GaN (gallium nitride), interstitial oxygen (O_i), charge -1, spin 1/2, about Cs symmetry, nucleus: Ga with 5 N at 1.97 to 2.27 Å, 2.27 Å from the atom with the most spin
functional: HSE06
remark: this charge is never the stable one; the isotropic part lacks core polarization
⁶⁹Ga A-tensor eigenvalue of least magnitude: -83.6 MHz
⁶⁹Ga A-tensor eigenvalue of intermediate magnitude: -102 MHz
largest-magnitude principal value of the ⁶⁹Ga hyperfine tensor: -103 MHz